Simulation summary

When the gas-phase ion-pair formation e⁻ + SnCl4(OMe2) → SnCl3(OMe2)⁺ + Cl⁻ + e⁻ is calculated with PBE0-D3(BJ)//ωB97X-D3(BJ) (remark: not checked against measurements), the thermodynamic energy threshold E_thr at 0 K is 6.83 eV.

We ran r2SCAN-D4//ωB97X-D3(BJ) on the gas-phase reaction e + InH2(AsH3) → InH(AsH3) + H⁺ + 2e (remark: not checked against measurements) and found that its thermodynamic energy threshold E_thr at 0 K is 15.27 eV.

When the gas-phase dissociative ionization e⁻ + SeH(OtBu) → Se(OtBu)⁺ + H + 2 e⁻ is calculated with ωB97M-V//ωB97X-D3(BJ) (remark: not checked against measurements), the thermodynamic energy threshold E_thr at 0 K is 11.11 eV.

We ran r2SCAN-D4//ωB97X-D3(BJ) on the reaction IrHCl(g) + e⁻ → IrCl⁺(g) + H(g) + 2e⁻ (remark: not checked against measurements) and found that its thermodynamic energy threshold E_thr at 0 K is 11.94 eV.

We ran CCSD(T)//ωB97X-D3(BJ) on the gas-phase dissociative ionization e⁻ + CI3 → CI2 + I⁺ + 2 e⁻ (remark: not checked against measurements) and found that its thermodynamic energy threshold E_thr at 0 K is 12.06 eV.

When the gas-phase dissociative electron attachment e⁻ + RhCl2(NH2) → RhCl2⁻ + NH2 is calculated with CCSD(T)//ωB97X-D3(BJ) (remark: not checked against measurements; some of this molecule's thresholds have a large triples correction; a ground state's spin is unsure), the thermodynamic energy threshold E_thr at 0 K is -1.06 eV.

We ran r2SCAN-D4//ωB97X-D3(BJ) on the gas-phase dissociative ionization e⁻ + GaMeI2 → GaI2 + CH3⁺ + 2 e⁻ (remark: not checked against measurements) and found that its thermodynamic energy threshold E_thr at 0 K is 12.87 eV.

We ran B2GP-PLYP-D3(BJ)//ωB97X-D3(BJ) on the gas-phase ion-pair formation e⁻ + SiHEt3 → SiEt3⁺ + H⁻ + e⁻ (remark: not checked against measurements) and found that its thermodynamic energy threshold E_thr at 0 K is 9.35 eV.

We ran r2SCAN-D4//ωB97X-D3(BJ) on the gas-phase dissociative electron attachment e⁻ + P(OH) → P + OH⁻ (remark: not checked against measurements) and found that its thermodynamic energy threshold E_thr at 0 K is 2.15 eV.

When electron-impact dissociative attachment of NBr3 gas forming NBr2 and Br⁻ is calculated with PBE0-D3(BJ)//ωB97X-D3(BJ) (remark: not checked against measurements), the thermodynamic energy threshold E_thr at 0 K is -2.18 eV.

When the electron-impact fragmentation of WCl3Br2 gas into the cation WCl2Br2⁺ and the atomic anion Cl⁻ is calculated with r2SCAN-D4//ωB97X-D3(BJ) (remark: not checked against measurements), the thermodynamic energy threshold E_thr at 0 K is 7.08 eV.

We ran PBE0-D3(BJ)//ωB97X-D3(BJ) on the gas-phase dissociative ionization e⁻ + CoCl2(SMe2) → CoCl(SMe2)⁺ + Cl + 2 e⁻ (remark: not checked against measurements) and found that its thermodynamic energy threshold E_thr at 0 K is 10.83 eV.